rMGGAC predicts that C5FeS5 in C2/c, no. 15 (remark: doubtful) has an electron effective mass of 3.47 m0.
r²SCAN+D3(BJ) predicts that C6ClI2N3O6 in C2, no. 5 (remark: doubtful) has an electron effective mass of 5.13 m0.
HSE12s gives an ultrathin sheet of MgCl2 (magnesium chloride) (-0.5% biaxial strain in its plane) an electron effective mass of 0.41 m0.
PBEsol gives Rb6Fe2O5 in Cm, no. 8 an electron effective mass of 0.88 m0.
MS1 predicts that orthorhombic mercuric oxide (-2.4% uniaxial strain along [010]) has an electron effective mass of 1.17 m0.
MGGAC gives RbHg2InTe4 in I222, no. 23 an electron effective mass of 0.29 m0.
PBEsol gives K2BaTa2O7 in I4/mmm, no. 139 (on the lattice of K2SrTa2O7) an electron effective mass of 0.42 m0.
PBEsol gives ordered In0.6Al0.2Ga0.2P0.4As0.6 in Pm, no. 6 (remark: doubtful: the gap is so narrow that the bands may be inverted) an electron effective mass of 0.03 m0.
r2SCAN gives AgRa2ReO6 in Fm-3m, no. 225 an electron effective mass of 2.96 m0.
r2SCAN predicts that H3Se2 in P1, no. 1 (at 3 GPa) has an electron effective mass of 0.35 m0.
PBEsol gives KHBr2 in I4/mcm, no. 140 (+4.5% shear strain between [001] and [100]) an electron effective mass of 0.34 m0.
HSE06+D3 predicts that ordered Al0.5Ga0.5Te in Cm, no. 8 (remark: doubtful) has an electron effective mass of 0.28 m0.